First-principles data

According to LDA, a bilayer of GaSe-type In2SSe (S-In-In-Se from the bottom) on GaSe-type In2SSe (Se-In-In-S from the bottom) midway between AbbA BaaB and AbbA CbbC stacking (sites lettered from the bottom, anions in capitals) (remark: not checked against measurements) has an energy relative to AbbA BaaB stacking of 21.62 meV per unit cell and an interlayer spacing between the facing atomic planes of 2.928 Å.
According to RPBE//rev-vdW-DF2, atomic I adsorbed on Ni-terminated δ-Ni2Si(100) (axes b < a < c) precovered with 15.3 Si per nm² (1.05 nm² cell) (remark: the same calculation in rev-vdW-DF2 missed its lab check on clean surfaces) has an adsorption energy (negative if bound) of -1.99 eV and a change in adsorption energy from the clean surface (positive if weaker) of 0.55 eV.